Calculated properties

* cubic LiPtCd$_{2}$ (No. 225), on the lattice of LiPtIn2: PET-OMAD-S (machine-learned potential) arithmetic mean of the Voigt and Reuss shear moduli 21.04 GPa, Young's modulus E in the Hill approximation 58.05 GPa, elastic stiffness c11 86.16 GPa, elastic stiffness c12 77.17 GPa, elastic stiffness c44 50.63 GPa, Poisson's ratio (Voigt–Reuss–Hill average) 0.379
* ZnTe (F-43m): revPBE+D3(BJ) arithmetic mean of the Voigt and Reuss shear moduli 22.66 GPa, Young's modulus E in the Hill approximation 59.30 GPa, elastic stiffness c11 70.19 GPa, elastic stiffness c12 42.29 GPa, elastic stiffness c44 31.37 GPa [observed: shear modulus 23 GPa (polycrystal, 298 K), Young's modulus 64 GPa (zincblende, isotropic polycrystal average), C11 71.34 GPa (cubic, single crystal, 298 K), C12 40.7 GPa (300 K), C44 31.2 GPa (300 K)]
* tetragonal Cd$_{4}$TeSe$_{2}$S (No. 111): PW91 arithmetic mean of the Voigt and Reuss shear moduli 14.01 GPa, Young's modulus E in the Hill approximation 38.11 GPa, elastic stiffness c11 56.99 GPa, elastic stiffness c12 40.17 GPa, elastic stiffness c13 39.63 GPa
* cubic SrSnO$_{3}$ (No. 221): rigid-ion Morse (force field) arithmetic mean of the Voigt and Reuss shear moduli 92.95 GPa, Young's modulus E in the Hill approximation 232.4 GPa, elastic stiffness c11 288.3 GPa, elastic stiffness c12 88.61 GPa, elastic stiffness c44 88.62 GPa